crystal & space group & case & theory & result & measured \\
\hline
In2O4Sr & No. 227 & - & r²SCAN & ρ 5.96 g cm⁻³; formation energy with respect to competing phases 60 meV per atom; atomization energy per atom 4.75 eV/atom & - \\
rock-salt NPr & No. 225 & spin-restricted & r²SCAN & ρ 7.25 g cm⁻³ & NPr (rock salt, Fm-3m): density 7.46 g/cm³ \\
BeGa2Se4 & No. 31 & - & r2SCAN+rVV10 & ρ 4.93 g cm⁻³; formation energy with respect to competing phases 6 meV per atom; atomization energy per atom 3.73 eV/atom & - \\
AgFSSr & No. 129 & - & r2SCAN+rVV10 & ρ 5.53 g cm⁻³; formation energy with respect to competing phases -28 meV per atom; atomization energy per atom 4.57 eV/atom & - \\
Hf2Ru & P-3m1 & - & GGA-PBEsol & ρ 14.23 g cm⁻³; formation energy with respect to competing phases 190 meV per atom; density of states at the Fermi level 1.32 per eV per atom & - \\
AlAu2Ni2RhZn3 & No. 107 & - & r²SCAN & ρ 11.43 g cm⁻³; formation energy with respect to competing phases 34 meV per atom; atomization energy per atom 3.69 eV/atom; density of states at the Fermi level 0.30 per eV per atom & - \\
SeSi6 & No. 51 & - & r2SCAN+rVV10 & ρ 2.77 g cm⁻³; formation energy with respect to competing phases 33 meV per atom; atomization energy per atom 4.59 eV/atom & - \\
Ca24Mg7O32Pt & No. 12 & - & PBE0 & ρ 3.74 g cm⁻³ & - \\
Cu2O3Si & No. 147 & - & r²SCAN & ρ 2.82 g cm⁻³; formation energy with respect to competing phases 152 meV per atom; atomization energy per atom 5.11 eV/atom & - \\
ferroelectric LiNbO3 & No. 161 & - & r²SCAN & ρ 4.64 g cm⁻³; formation energy with respect to competing phases -27 meV per atom; atomization energy per atom 6.10 eV/atom & density 4.64 g/cm³ (trigonal, X-ray density) \\
MoO4Tl2 & No. 5 & - & r²SCAN & ρ 6.91 g cm⁻³; formation energy with respect to competing phases -85 meV per atom; atomization energy per atom 4.70 eV/atom & - \\
Ge5MoNb4Sb5 & No. 129 & - & r²SCAN & ρ 8.40 g cm⁻³; formation energy with respect to competing phases 25 meV per atom; atomization energy per atom 4.52 eV/atom; density of states at the Fermi level 0.26 per eV per atom & - \\
InPaO3 & Pm-3m & - & r²SCAN & ρ 7.81 g cm⁻³; formation energy with respect to competing phases 164 meV per atom; atomization energy per atom 6.30 eV/atom & - \\
Be2InN5Si2 & No. 5 & - & r²SCAN & ρ 4.51 g cm⁻³; formation energy with respect to competing phases 113 meV per atom; atomization energy per atom 5.35 eV/atom & - \\
As4Ho3O16Tl & No. 59 & - & r2SCAN+rVV10 & ρ 6.78 g cm⁻³; formation energy with respect to competing phases 17 meV per atom & - \\
GaHfScSe4 & No. 11 & - & r2SCAN+rVV10 & ρ 5.93 g cm⁻³; formation energy with respect to competing phases 92 meV per atom; atomization energy per atom 4.91 eV/atom & - \\
Al3Ru8Sn2Ta3 & No. 221 & - & r2SCAN+rVV10 & ρ 11.70 g cm⁻³; formation energy with respect to competing phases 19 meV per atom; atomization energy per atom 6.68 eV/atom; density of states at the Fermi level 0.02 per eV per atom & - \\
Ag15GdIn15LiS16Se16 & No. 3 & - & r2SCAN+rVV10 & ρ 5.31 g cm⁻³; formation energy with respect to competing phases 27 meV per atom; atomization energy per atom 3.50 eV/atom & - \\
AgCu9Be5Si5Te20 & I-4 & - & r2SCAN+rVV10 & ρ 5.67 g cm⁻³; formation energy with respect to competing phases 24 meV per atom; atomization energy per atom 3.52 eV/atom & - \\
GePt6Rh & No. 63 & - & r²SCAN & ρ 17.98 g cm⁻³; formation energy with respect to competing phases 36 meV per atom; atomization energy per atom 5.58 eV/atom; density of states at the Fermi level 1.15 per eV per atom & - \\
Cl6GdLa17O24 & No. 10 & - & r²SCAN & ρ 5.57 g cm⁻³; formation energy with respect to competing phases 66 meV per atom; atomization energy per atom 6.61 eV/atom & - \\
MgSc2HfTe6 & P-31m & - & r2SCAN+rVV10 & ρ 5.97 g cm⁻³; atomization energy per atom 4.39 eV/atom & - \\
NOsRe4 & No. 187 & - & r²SCAN & ρ 20.31 g cm⁻³; formation energy with respect to competing phases 8 meV per atom; atomization energy per atom 7.27 eV/atom; density of states at the Fermi level 0.44 per eV per atom & - \\
Na2LaSb4O12Br & R-3 & - & r2SCAN+rVV10 & ρ 4.91 g cm⁻³; atomization energy per atom 4.62 eV/atom & - \\